Computed values

According to harmonic transition-state theory on RPBE//rev-vdW-DF2, the reaction AlH3(N(CH3)3)* → AlH2(N(CH3)3)* + H* on Al-terminated Ni2Al3(10-11) has a log10(k_f/s⁻¹) at 200 °C of 9.9, a log10(k_f/s⁻¹) at 300 °C of 10.6, a log10(k_f/s⁻¹) at 400 °C of 11.1, a log10 k_b (s⁻¹ per site, unit coverages) at 300 °C of 10.1 and a log10 of the reactive sticking coefficient at 300 °C of 0.0.
According to r2SCAN, polar Pca2₁ orthorhombic Hf0.5Zr0.5O2 (ε_xx = ε_yy = +3% referred to the polar phase's (101) plane, this phase's own lowest-energy orientation, one SQS realization, Hf16Zr16O64) (remark: not checked against measurements) has an energy above the polar Pca2_1 film of 0.0 meV per formula unit.
According to r²SCAN+rVV10, a loss peak (mostly the bend of OH bonded to Hf and Si) in the infrared difference spectrum (after less before, reacting groups only, field normal to the surface, 20 cm-1 line width) of the step O-HfCl3* + MeNH2 → O-HfCl2(NHMe)* + HCl (earlier: HfCl4 binds at O-H and loses Cl as HCl) on α-cristobalite SiO2(101) with 4.9 single silanols per nm² (1.6 nm² cell) (remark: such values missed their lab check in r2SCAN+rVV10; the product may have lower forms) has a band position (harmonic approximation) of 1136 cm-1.
At the RPBE//rev-vdW-DF2 level, the bond-breaking step CH3CCH2* → CH3C* + CH2* on the Al/Cu-terminated (101) slab of θ-CuAl2 shows a transition-state energy relative to the adsorbed reactant of 1.61 eV.
According to binary-encounter-Bethe (BEB) theory on G0W0 levels//ωB97X-D3(BJ), gaseous AlH(NH2) (name: amidohydridoaluminium) (remark: not checked against measurements) has an electron energy at which the ionization cross section peaks of 60 eV.
At the HSE06 on r²SCAN geometries level, an O atom (bonded to 4 In; 2.52 Å from the defect) at an O vacancy (charge +2; the missing O was bonded to 4 In; nearest metals In at 2.0 Å, In at 2.5 Å, In at 2.9 Å, In at 3.0 Å and Zn at 3.2 Å) in a-InZnO (In:Zn = 5:1) (remark: such values missed their lab check; a learned potential made the glass; includes a lasting rearrangement of the glass) shows a NQCC C_Q for ¹⁷O of 2.10 MHz.
At the rev-vdW-DF2 level, the band of the antisymmetric Hf-O stretch of O bonded to three Hf and Mo (mixed with the antisymmetric Mo-F stretch of F bonded to Hf and Mo; the lower in wavenumber of 2 such; one mode per cell) at the reacting site after the step O-H* + MoF6 → O-MoF5* + HF on hydroxylated monoclinic HfO2(-111) with terminal and bridging OH densities of 2.3 and 2.3 nm⁻² respectively (simulation cell of 1.3 nm²) (remark: other bonds also changed, which the equation doesn't show; the product may have lower forms) shows an average bond length for the stretching mode of 2.482 Å.
According to r2SCAN, the Be_Al–Y_Al pair in wurtzite AlN (charge state -1) (remark: such values missed their lab check, which had only other elements) has an Al 2p core-electron binding energy shift ΔCEBE referenced to defect-free bulk (initial-state model, mean of 2 atoms at a distance of 2.7 Å from the defect centre) of -0.65 eV, an initial-state Al 2p core-level binding energy shift relative to the pristine crystal for an atom 2.8 Å from the defect center of -0.62 eV, an Al 2p core-electron binding energy shift ΔCEBE referenced to defect-free bulk (initial-state model, mean of 2 atoms at a distance of 4.0 Å from the defect centre) of -0.53 eV and an Al 2p core-electron binding energy shift ΔCEBE referenced to defect-free bulk (initial-state model, mean of 2 atoms at a distance of 4.3 Å from the defect centre) of -0.55 eV.